Simulation summary

[PBEsol ΔSCF on r²SCAN+rVV10 geometries] bare Mo(110), N atom (bonded to H and 2 C, and to Mo of the surface) of intact adsorbed pyrrole, coverage 0.89 per nm² (remark: its lab check passed, but had no case like this): N 1s core-level binding energy relative to EF (calibrated against one experimental peak) = 399.93 eV
[r²SCAN-D4//ωB97X-D3(BJ)] gas-phase dissociative electron attachment e⁻ + Mo(allyl)(CO)2 → Mo(CO)2⁻ + allyl (remark: not checked against measurements; a ground state's spin is unsure): thermochemical threshold at 0 K = 1.42 eV
[DD-r²SCAN] zinc-blende InP [F-43m, no. 216], P vacancy, spin state with total moment 1 μB for defect charge +2 and 0 μB for defect charge +1 (remark: one charge is never the lowest (negative U); one vibration describes it poorly; other motions may carry the capture; from an extrapolated curve; such barriers missed their lab check, and real ones can be far lower): Marcus barrier for electron capture in charge state +2 = 0.22 eV
[B2GP-PLYP-D3(BJ)//ωB97X-D3(BJ)] gaseous PH2(OSiMe3), name: (trimethylsiloxy)phosphine (remark: not checked against measurements; the ion is at best metastable): adiabatic electron affinity Eea = -0.54 eV, vertical photodetachment energy of the anion = 1.95 eV
[ωB97M-V//ωB97X-D3(BJ)] gaseous CoBr, name: cobalt monobromide (remark: a ground state's spin is unsure): negative-ion energy change on relaxing from the neutral's geometry = -0.09 eV
[RPBE on r²SCAN+rVV10 geometries] one Au atom on free-standing graphene with a 21.8° tilt boundary of pentagons and heptagons (remark: the same calculation in r2SCAN+rVV10 missed its lab check): binding strength at the deepest site, measured from the isolated atom (positive if bound) = 0.14 eV, saddle-point energy for passing through, measured from the free-atom limit = 6.59 eV, relative energy of the deepest site (zero: adatom on pristine sheet) = -0.35 eV, ETS for penetration vs. adatom on the pristine sheet = 6.38 eV
[HSE06 ΔSCF on r²SCAN+rVV10 geometries] SiO2 (amorphous, dried, strained and exposed Si, free OH: 1.4/nm²), C atom (in C5H13AlO; bonded to 3 H and C; one of 2 alike) of reacted AlMe2(OiPr) (inserted into a surface Si-O bond), θ = 0.69 nm⁻² (remark: its lab check passed, but had no case like this; one small patch, and a learned potential made the glass; the surface is metastable, as it has a lower form; other products may be lower): C 1s XPS binding energy referred to the vacuum level of the surface before adsorption and calibrated to a single measured peak = 291.21 eV
[LAK] Ti3O [P-31c, no. 163], crystal structure from r2SCAN: average carrier speed at the Fermi level = 1.67 ×10⁵ m/s
[B2GP-PLYP-D3(BJ)//ωB97X-D3(BJ)] gaseous Ru(CNMe), name: (methyl isocyanide)ruthenium (remark: the singlet is spin-contaminated, so the true gap is probably about twice this): relative electronic energy of the singlet (triplet = 0) = 0.33 eV
[r2SCAN] Si dangling bond (O_3≡Si•) near the nitrided SiO2/Si(001) interface, 5.8 Å into the amorphous SiO2 from interface 1, total charge 0, reaction: Si• + H2 → Si-H + H (remark: one path at one site in one model; only H's modes are counted; the same calculation in HSE06 missed its lab check): ZPE correction to the forward barrier (H) = -0.164 eV, zero-point correction to the forward migration or reaction barrier for ²H = -0.116 eV, ΔZPE‡_rev (H) = -0.058 eV, zero-point shift of the backward barrier, ²H = -0.041 eV, ΔE_ZPE (reaction, H) = -0.107 eV, ZPE correction to the reaction energy (D) = -0.075 eV
[r2SCAN] amorphous InGaZnO4 cooled from the melt at 270 K/ps, O atom (bonded to 3 Ga and 1 Zn; to 3 Ga without the defect; 3.06 Å from the defect) at an O vacancy holding two H (charge +2; as one H on metal and a hydroxyl; the missing O was bonded to 3 Zn; nearest metals Zn at 1.8 Å, Zn at 2.2 Å, Zn at 2.5 Å, Zn at 3.2 Å and In at 3.7 Å) (remark: not checked against measurements; a learned potential made the glass; without the cell's charged background, about 0.2 eV higher per unit of positive charge; with the core hole its sign may differ): initial-state contribution to the O 1s binding energy shift from the average over O atoms in the defect-free film = 0.87 eV, change in the atom's initial-state O 1s binding energy on introducing the defect = 0.34 eV
[rev-vdW-DF2] the reaction Ru(CH3C(O)CHC(CH2)O)(acac)2* → Ru(acac)2* + CH3C(O)CHC(CH2)O* on Ru(0001), acac: acetylacetonate (remark: this method missed its lab check; close to its periodic image, so may depend on the cell's size; the barrier may be too low, as DFT didn't follow the whole path): activation barrier relative to the adsorbed reactant = 0.59 eV